Calculated properties

The (100) facet of Mo$_4$W$_5$ (space group C2/m, monoclinic) (slab thickness = 9.4 Å) was studied in r²SCAN, where its surface formation energy equals 4.07 J/m^2.

Within PET-OMAD-S (machine-learned potential), Y$_4$LaCa$_3$C$_{16}$ (space group I4mm, tetragonal) is found to have an isotropic shear modulus μ (Hill approximation) of 38.06 GPa, a Hill-averaged Young's modulus of 100.5 GPa, a frequency of the highest optical mode at Γ in the computed cell of 1797 1/cm, an energy relative to the composition-weighted average of LaYC$_4$ and CaYC$_4$ in their P4/nmm forms of 7.256 meV per atom and a ν (Hill average) of 0.320.

The (001) facet of alpha-ReCsO$_4$ (space group I4$_1$/amd, tetragonal) (slab thickness = 14.7 Å) was studied in WC (remark: doubtful: it includes the strain energy of another functional's geometry), where its surface formation energy equals 0.11 J/m^2.

Within HSE06, a neutral O interstitial in BaCrSeO6 (space group C2) (27-atom cell) is found to have a computed max. energy gap near E$_F$ of 2.609 eV, a computed HOMO-LUMO gap of 2.609 eV, a total magnetic moment per cell of 6 μ_B and a highest spin moment of any atom of 2.153 μ_B.

Ni$_8$Pd$_2$CoMn (space group I4mm, tetragonal) was studied in MACE-MPA-0 (machine-learned potential), where its bulk elastic modulus equals 190 GPa.

Within HSE12+SOC, a (11-20) film of MgZnIn (about 9 Å thick, with Tl for the outermost In) is found to have a D(E) averaged from about 0.2 eV below to about 0.2 eV above E$_F$ of 0.289 states/eV per atom.

A neutral Pt-on-W antisite in WPt6In (space group P4/mmm) (32-atom cell, from the pure elements) was studied in r²SCAN, where its defect formation energy equals 0.00 eV.

Within HSE06, Sr$_4$As$_2$ClBr (space group P2/m, monoclinic) is found to have a cell volume per atom of 32.5 Å^3/atom.

When SnS (Pnma) is measured, the electron affinity is 3.65 eV (single crystal, 300 K, XPS and IPES). Within HSE06, the (001) facet of SnS (space group P2$_1$2$_1$2$_1$, orthorhombic) (slab thickness = 19.4 Å) is found to have a conduction band minimum below the vacuum level of 3.52 eV.

Within HSE06, SnGe$_3$O$_6$ (space group R3, rhombohedral) is found to have a computed VBM–CBM gap of 3.89 eV.

Zn$_5$Y$_2$Si (space group P2$_1$/m, monoclinic) was studied in HSEsol, where its D(E) averaged from about 0.4 eV below to about 0.4 eV above E$_F$ equals 0.287 states/eV per atom.

Within r2SCAN+SOC, Pb substituting for As in PdAsO$_4$ (space group I4$_1$md, tetragonal) (site fraction 1/6) (remark: doubtful: it includes the strain energy of another functional's geometry) is found to have a substitution energy of 1.02 eV.

Within PET-OMAD-S (machine-learned potential), Ag$_3$BaSb$_2$ (space group C2/m, monoclinic) is found to have an isotropic shear modulus μ (Hill approximation) of 17.38 GPa, a Hill-averaged Young's modulus of 47.05 GPa, a ν (Hill average) of 0.353, a polycrystalline longitudinal sound velocity of 3.130 km/s, a v$_t$ (polycrystal) of 1.490 km/s and a θ$_D$ from elastic constants of 170.9 K.

The (100) surface of CdHg2ZnS4 (space group I-42m) (5.7 Å film) was studied in HSE06, where its average nearest-neighbour interatomic distance equals 2.331 Å, its vertical distance between the film's topmost and bottommost nuclei equals 6.419 Å and its shortest interatomic distance equals 2.290 Å.

VWZr$_2$C$_4$ (space group R3m, rhombohedral) was studied in PET-OMAD-S (machine-learned potential), where its E$_f$ equals -0.57 eV per atom.

Within r2SCAN+D3(BJ), HfPt3Se6Te2 (space group P3m1) is found to have a cell parameter a of 3.807 Å and a c of 22.32 Å.